Simulation summary

1. VMgO3 [Cmcm, orthorhombic]: Boltzmann equation in the hybrid HSE06 fractional contribution of the wave-like channel to κph at T = 300 K (BTE, HSE06 force constants) 2.10 %, HSE06-BTE average phonon linewidth normalized by frequency at 300 K 1.52 %
2. HfPrF7 [P21, monoclinic]: Boltzmann equation in the hybrid HSE06 fractional contribution of the wave-like channel to κph at T = 300 K (BTE, HSE06 force constants) 34.28 %, HSE06 Boltzmann-transport lattice thermal conductivity anisotropy (highest/lowest direction) at 300 K 1.35, HSE06 Boltzmann-transport lattice thermal conductivity κl along the poorest-conducting direction at 300 K 1.02 W/(m·K), HSE06-BTE average phonon linewidth normalized by frequency at 300 K 5.65 %, orientation-averaged phonon thermal conductivity at 300 K calculated with the HSE06 hybrid functional 1.22 W/(m·K)
3. Zn2HgMgS4 [I-42m, tetragonal]: Boltzmann equation in the hybrid HSE06 fractional contribution of the wave-like channel to κph at T = 300 K (BTE, HSE06 force constants) 2.43 %, HSE06 Boltzmann-transport lattice thermal conductivity anisotropy (highest/lowest direction) at 300 K 1.17, smallest eigenvalue of the HSE06 κl tensor at 300 K 4.38 W/(m·K), HSE06-BTE average phonon linewidth normalized by frequency at 300 K 1.67 %, HSE06-BTE ⟨κl⟩ at 300 K 4.88 W/(m·K)
4. Sn2Cd2Sb3P [C2, monoclinic]: Boltzmann equation in the hybrid HSE06 fractional contribution of the wave-like channel to κph at T = 300 K (BTE, HSE06 force constants) 1.09 %, HSE06-BTE average phonon linewidth normalized by frequency at 300 K 1.35 %
5. SnCuON [Pmc21, orthorhombic]: Boltzmann equation in the hybrid HSE06 fractional contribution of the wave-like channel to κph at T = 300 K (BTE, HSE06 force constants) 1.97 %, HSE06 Boltzmann-transport lattice thermal conductivity anisotropy (highest/lowest direction) at 300 K 1.41, HSE06 Boltzmann-transport lattice thermal conductivity κl along the poorest-conducting direction at 300 K 7.43 W/(m·K), HSE06-BTE average phonon linewidth normalized by frequency at 300 K 1.79 %, orientation-averaged phonon thermal conductivity at 300 K calculated with the HSE06 hybrid functional 9.5 W/(m·K)
6. Zn3MgSe4 [P-43m, cubic]: Boltzmann equation in the hybrid HSE06 fractional contribution of the wave-like channel to κph at T = 300 K (BTE, HSE06 force constants) 2.00 %, HSE06 Boltzmann-transport lattice thermal conductivity anisotropy (highest/lowest direction) at 300 K 1.00, HSE06 Boltzmann-transport lattice thermal conductivity κl along the poorest-conducting direction at 300 K 13.05 W/(m·K), HSE06-BTE average phonon linewidth normalized by frequency at 300 K 0.80 %, orientation-averaged phonon thermal conductivity at 300 K calculated with the HSE06 hybrid functional 13.0 W/(m·K)
7. Nb2ZrZnO8 [P2, monoclinic]: Boltzmann equation in the hybrid HSE06 fractional contribution of the wave-like channel to κph at T = 300 K (BTE, HSE06 force constants) 16.15 %, HSE06 Boltzmann-transport lattice thermal conductivity anisotropy (highest/lowest direction) at 300 K 2.01, HSE06 Boltzmann-transport lattice thermal conductivity κl along the poorest-conducting direction at 300 K 2.22 W/(m·K), HSE06-BTE average phonon linewidth normalized by frequency at 300 K 3.11 %, HSE06-BTE ⟨κl⟩ at 300 K 3.37 W/(m·K), average lattice thermal conductivity at 300 K for a grain size of 20 nm (HSE06) 2.1 W/(m·K)
8. ZrCa4O6 [R-3c, rhombohedral]: Boltzmann equation in the hybrid HSE06 fractional contribution of the wave-like channel to κph at T = 300 K (BTE, HSE06 force constants) 40.06 %, lattice thermal conductivity anisotropy κ_max/κ_min at 300 K (HSE06) 1.88, smallest eigenvalue of the HSE06 κl tensor at 300 K 1.56 W/(m·K), mean relative phonon linewidth at 300 K (HSE06) 6.4 %, HSE06-BTE ⟨κl⟩ at 300 K 2.02 W/(m·K)
9. LiNbO3-type TaLiO3: Boltzmann equation in the hybrid HSE06 fractional contribution of the wave-like channel to κph at T = 300 K (BTE, HSE06 force constants) 7.24 %, HSE06 Boltzmann-transport lattice thermal conductivity anisotropy (highest/lowest direction) at 300 K 1.37, smallest eigenvalue of the HSE06 κl tensor at 300 K 5.31 W/(m·K), HSE06-BTE average phonon linewidth normalized by frequency at 300 K 3.09 %, HSE06-BTE ⟨κl⟩ at 300 K 5.97 W/(m·K); vs observed: thermal conductivity 4.4 W/(m K) (298 K)
10. Mg4CdS5 [R3m]: Boltzmann equation in the hybrid HSE06 fractional contribution of the wave-like channel to κph at T = 300 K (BTE, HSE06 force constants) 0.96 %, HSE06 Boltzmann-transport lattice thermal conductivity anisotropy (highest/lowest direction) at 300 K 3.54, HSE06 Boltzmann-transport lattice thermal conductivity κl along the poorest-conducting direction at 300 K 5.41 W/(m·K), mean relative phonon linewidth at 300 K (HSE06) 0.9 %, HSE06-BTE ⟨κl⟩ at 300 K 14.56 W/(m·K)
11. chalcopyrite BeGeAs2: Boltzmann equation in the hybrid HSE06 fractional contribution of the wave-like channel to κph at T = 300 K (BTE, HSE06 force constants) 0.00 %, HSE06 Boltzmann-transport lattice thermal conductivity anisotropy (highest/lowest direction) at 300 K 1.02, HSE06 Boltzmann-transport lattice thermal conductivity κl along the poorest-conducting direction at 300 K 49.99 W/(m·K), HSE06-BTE average phonon linewidth normalized by frequency at 300 K 0.20 %, orientation-averaged phonon thermal conductivity at 300 K calculated with the HSE06 hybrid functional 50.6 W/(m·K)
12. Mg2Si5N8 [Cc, monoclinic]: Boltzmann equation in the hybrid HSE06 fractional contribution of the wave-like channel to κph at T = 300 K (BTE, HSE06 force constants) 7.15 %, HSE06 Boltzmann-transport lattice thermal conductivity anisotropy (highest/lowest direction) at 300 K 1.70, HSE06 Boltzmann-transport lattice thermal conductivity κl along the poorest-conducting direction at 300 K 7.96 W/(m·K), HSE06-BTE average phonon linewidth normalized by frequency at 300 K 1.24 %, orientation-averaged phonon thermal conductivity at 300 K calculated with the HSE06 hybrid functional 10.6 W/(m·K)
13. MnSiO3 [C2/c]: Boltzmann equation in the hybrid HSE06 fractional contribution of the wave-like channel to κph at T = 300 K (BTE, HSE06 force constants) 21.29 %, HSE06-BTE average phonon linewidth normalized by frequency at 300 K 3.46 %
14. AlSiP [R3m, rhombohedral]: Boltzmann equation in the hybrid HSE06 fractional contribution of the wave-like channel to κph at T = 300 K (BTE, HSE06 force constants) 0.12 %, HSE06 Boltzmann-transport lattice thermal conductivity anisotropy (highest/lowest direction) at 300 K 1.30, HSE06 Boltzmann-transport lattice thermal conductivity κl along the poorest-conducting direction at 300 K 68.71 W/(m·K), HSE06-BTE average phonon linewidth normalized by frequency at 300 K 0.32 %, HSE06-BTE ⟨κl⟩ at 300 K 82.36 W/(m·K), average lattice thermal conductivity at 300 K for a grain size of 20 nm (HSE06) 11.84 W/(m·K)
15. BaZnGeSe4 [Ama2]: Boltzmann equation in the hybrid HSE06 fractional contribution of the wave-like channel to κph at T = 300 K (BTE, HSE06 force constants) 6.11 %, HSE06 Boltzmann-transport lattice thermal conductivity anisotropy (highest/lowest direction) at 300 K 2.42, HSE06 Boltzmann-transport lattice thermal conductivity κl along the poorest-conducting direction at 300 K 1.04 W/(m·K), HSE06-BTE average phonon linewidth normalized by frequency at 300 K 1.98 %, HSE06-BTE ⟨κl⟩ at 300 K 1.55 W/(m·K), average lattice thermal conductivity at 300 K for a grain size of 20 nm (HSE06) 0.778 W/(m·K)
16. pyroxene-type GaBiO3: Boltzmann equation in the hybrid HSE06 fractional contribution of the wave-like channel to κph at T = 300 K (BTE, HSE06 force constants) 15.90 %, HSE06 Boltzmann-transport lattice thermal conductivity anisotropy (highest/lowest direction) at 300 K 2.60, HSE06 Boltzmann-transport lattice thermal conductivity κl along the poorest-conducting direction at 300 K 1.66 W/(m·K), HSE06-BTE average phonon linewidth normalized by frequency at 300 K 2.72 %, orientation-averaged phonon thermal conductivity at 300 K calculated with the HSE06 hybrid functional 2.92 W/(m·K)